Simulation summary

Sn on Hf's site next to Ta on Hf's site in monoclinic HfO2 (P21/c) (in its lowest form at each charge) was studied in DD-r²SCAN (remark: not checked against measurements), where its lowest principal value of the defect elastic dipole, q = -1, Fermi energy at the valence-band maximum (expansion positive) equals 9.9 eV, its elastic dipole tensor, middle principal component, q = -1, E_F at VBM, positive if the defect expands the lattice equals 14.8 eV and its largest principal value of the elastic dipole tensor in charge state -1 with the Fermi level at the VBM (positive for lattice expansion) equals 17.1 eV.
The B(Al)-Ca(Al) associate in AlN (aluminium nitride) (ground-state structure at each charge state q) was studied in HSE06 hybrid DFT (remark: not checked against measurements), where its lowest principal value of the defect elastic dipole, q = -1, Fermi energy at the valence-band maximum (expansion positive) equals -3.9 eV, its elastic dipole tensor, middle principal component, q = -1, E_F at VBM, positive if the defect expands the lattice equals 8.6 eV and its largest principal value of the elastic dipole tensor in charge state -1 with the Fermi level at the VBM (positive for lattice expansion) equals 23.3 eV.
Nb on Zr's site next to a vacancy of O in monoclinic ZrO2 (P21/c) (in its lowest form at each charge) was studied in DD-r²SCAN (remark: the supercell may bias an open shell's anisotropy; not checked against measurements), where its lowest principal value of the defect elastic dipole, q = -1, Fermi energy at the valence-band maximum (expansion positive) equals -1.9 eV, its elastic dipole tensor, middle principal component, q = -1, E_F at VBM, positive if the defect expands the lattice equals -1.6 eV and its largest principal value of the elastic dipole tensor in charge state -1 with the Fermi level at the VBM (positive for lattice expansion) equals 3.9 eV.
Within HSE06 hybrid DFT, Os(In) in InP (indium monophosphide) (ground-state structure at each charge state q) is found to have an algebraically smallest eigenvalue of P_ij, the elastic dipole tensor, in the 0 charge state (positive if the crystal expands) of -9.1 eV, a median of the three elastic dipole tensor eigenvalues for the defect with charge 0 (positive when the crystal tends to expand) of -8.8 eV and a highest principal component of the elastic dipole tensor, P_max (charge state 0, positive for expansion of the host) of -3.7 eV.
Re on Ge's site in diamond-cubic Ge (Fd-3m) (in its lowest form at each charge) was studied in r2SCAN meta-GGA, where its algebraically smallest eigenvalue of P_ij, the elastic dipole tensor, in the 0 charge state (positive if the crystal expands) equals -0.1 eV, its median of the three elastic dipole tensor eigenvalues for the defect with charge 0 (positive when the crystal tends to expand) equals -0.1 eV and its highest principal component of the elastic dipole tensor, P_max (charge state 0, positive for expansion of the host) equals 0.8 eV.
Within DD-r²SCAN, the Zn(Al)-H(i) associate in α-aluminum(III) oxide (R-3c, rhombohedral) (ground-state structure at each charge state q) (remark: not checked against measurements) is found to have an algebraically smallest eigenvalue of P_ij, the elastic dipole tensor, in the 0 charge state (positive if the crystal expands) of 7.5 eV, a median of the three elastic dipole tensor eigenvalues for the defect with charge 0 (positive when the crystal tends to expand) of 13.3 eV and a highest principal component of the elastic dipole tensor, P_max (charge state 0, positive for expansion of the host) of 16.2 eV.
Within DD-r²SCAN, the C(Si)-N(O) associate in α-quartz silicon(IV) oxide (P3221, trigonal) (ground-state structure at each charge state q) (remark: not checked against measurements) is found to have a lowest principal value of the defect elastic dipole, q = -1, Fermi energy at the valence-band maximum (expansion positive) of -8.4 eV, an elastic dipole tensor, middle principal component, q = -1, E_F at VBM, positive if the defect expands the lattice of -5.6 eV and a largest principal value of the elastic dipole tensor in charge state -1 with the Fermi level at the VBM (positive for lattice expansion) of -2.9 eV.